Formula	Symmetry	Theory	Result
La2ScPt3Si4	P-4m2	r2SCAN	La 5d orbital occupancy per atom 2.2; centroid of the occupied La 5d PDOS (E<sub>F</sub> = 0) -2.75 eV; La 4f orbital occupancy per atom 0.2; centroid of the occupied La 4f PDOS (E<sub>F</sub> = 0) -1.82 eV; Sc 3d orbital occupancy per atom 1.8; centroid of the occupied Sc 3d PDOS (E<sub>F</sub> = 0) -1.99 eV
Ge<sub>6</sub>Os<sub>7</sub>Tm<sub>4</sub>	#229	r2SCAN	Tm 5d orbital occupancy per atom 2.2; centroid of the occupied Tm 5d PDOS (E<sub>F</sub> = 0) -3.11 eV; Os 5d orbital occupancy per atom 7.1; centroid of the occupied Os 5d PDOS (E<sub>F</sub> = 0) -2.40 eV; Ge 4s orbital occupancy per atom 1.3; centroid of the occupied Ge 4s PDOS (E<sub>F</sub> = 0) -9.17 eV